When ScGaN2 (space group Cm) (+2% uniaxial strain along [010], other dimensions held) is calculated with HSE06 (remark: without LO-TO splitting), the highest-frequency Γ mode without LO–TO splitting is 694 cm-1.